Calculated properties

defect chalcopyrite ZnGa2Te4 [I-4, no. 82], V_Zn defect, defect formation energy minimized over growth conditions by r2SCAN+rVV10 with HSE06 band edges → ΔHf (EF = E_VBM + Eg/2) 0.43 eV
K8At5Br3 [R-3m, no. 166], Li_i defect by r2SCAN+rVV10 with HSE06 band edges → charge-state transition level (+/0) referenced to the VBM 3.85 eV, charge-state transition level (+/0) under the CBM 0.16 eV
MgCd7Te8 [F-43m, no. 216], small hole polaron by r2SCAN+rVV10 (remark: no self-trapped carrier was found) → polaron binding energy 0.00 eV
K3Os(SO2)(CN)4·H2O [P-1, no. 2], (001) surface, terminated by 2 K, with 2 N beneath, from the bulk band edges by HSE06 → conduction band minimum below the vacuum level 1.77 eV
cubic WO3, (100) surface, terminated by a half-occupied layer of O, with WO2 beneath, from the bulk band edges by HSE06 → conduction band minimum below the vacuum level 6.32 eV; vs measured: WO3 (P21/c): electron affinity 6.4 eV
SrIn2Se4 [Fddd], Se on In's site, site 32h at 0.09 0.0 0.95 by HSE06 → charge-state transition level (0/-) referenced to the VBM 1.14 eV, charge-state transition level (0/-) under the CBM 1.41 eV, charge-state transition level (-/3-) referenced to the VBM 2.31 eV, charge-state transition level (-/3-) under the CBM 0.24 eV
24R-SiC [R3m], P on C's site, site 3a at 0 0 0.11, in the growth that favours it most by r2SCAN with HSE06 band edges → ΔHf (EF = E_VBM + Eg/2) 1.23 eV
beta-Li3TaO4 [C2/c], Mn on Li's site, site 8f at 0.18 0.38 0.36 by r2SCAN with HSE06 band edges → number of unpaired spins in charge state +3 3, number of unpaired spins in charge state +2 4, number of unpaired spins in charge state +1 5, number of unpaired spins in charge state 0 4, number of unpaired spins in charge state -1 3, number of unpaired spins in charge state -3 1